Simulation summary

Compound & Symmetry & Theory & Theoretical E$_{gap}$ [eV] \\
\hline
Ti$_{2}$CSi & Imm2, #44 & DFT-HSE06 & 0.00 \\
Sc$_{2}$InYN$_{4}$ & R$\bar{3}$m, #166 & HSE12 & 2.05 \\
AlScCu$_2$Se$_4$ & I$\bar{4}$2m & DFT-HSE06 & 2.31 \\
Rb$_{2}$IBrF$_{2}$ & Cmcm, #63 & HISS & 3.63 \\